Simulation summary

The (100) face of AgCuIn2Te4 (I-42m, no. 121) (d_slab = 12.6 Å) was studied in LDA, where its ionization energy equals 5.1 eV.

Within r²SCAN, zinc-site cadmium (Cd_Zn) (site 1 of 2) in ordered Mg0.2Zn0.8Te (I-4m2, no. 119) (1 of 12 replaced) is found to have an a of 4.385 Å, a c lattice constant of 31.19 Å, an average bond length at the dopant site (4 nearest neighbors) of 2.815 Å and a per-atom volume change ΔV/V0 of 1.417 %.

Within WC, palladium-site gold (Au_Pd) in YScPd (Pnma, no. 62) (1 of 8 replaced) (remark: doubtful: it includes the strain energy of another functional's geometry) is found to have a substitutional energy of -0.1 eV.

The (001) face of SrLaAgSe3 (P21/m, no. 11) (d_slab = 9.7 Å) was studied in r²SCAN, where its ionization energy equals 5.0 eV.

Within rMS-RPBEl, ZrAg5 (P4/mmm) is found to have a DOS within ~0.4 eV of EF of 0.488 states/eV per atom.

Within HSE06, VSnO4 (I41md, no. 109) is found to have a calculated Eg of 2.6 eV.

Within r²SCAN, a neutral palladium-site vacancy (V_Pd) in PdAuSnBi (P3m1, no. 156) (36-atom simulation cell) is found to have a DOS within ~0.4 eV of EF of 0.420 states/eV per atom.

Within PBEsol, BaCoSi2 (Pmmn, no. 59) (remark: without LO-TO splitting) is found to have a top zone-centre optical mode of 402 cm⁻¹.

The (110) face of Sc3GaO (Cmcm, no. 63) (d_slab = 9.5 Å) was studied in PBEsol, where its DOS within ~0.2 eV of EF equals 0.980 states/eV per atom.

The (11-20) face of Ge5Si4C (R3m, no. 160) (d_slab = 5.7 Å) was studied in HSE06, where its calculated Eg equals 0.0 eV.

Within PBEsol, RuCo2Rh6 (Immm, no. 71) is found to have a ΔHf of 0.1 eV per atom.

ordered Sn2.5Si0.5N4 (Pm, no. 6) was studied in MS2 (remark: doubtful), where its harmonic average of the effective mass of holes over crystal directions equals 1.645 m_0.